Calculations on Li2Tl3MoF9 [P-3m1] with r2SCAN+U yield a saturation magnetisation μ_0M_s of 0.10 T.

Calculations on BaMo3Se3 [P63/m] with r2SCAN meta-GGA yield a Drude plasma energy ħΩ_p of 2.58 eV, a root-mean-square Fermi velocity of 3.89 ×10⁵ m/s, a resistivity–mean free path product (ρλ) of 38.0 ×10⁻¹⁶ Ω m², a plasma frequency along the direction where it is lowest of 0.64 eV, a largest intraband plasma frequency of 4.37 eV and a resistivity × MFP along the best axis of 14.9 ×10⁻¹⁶ Ω m².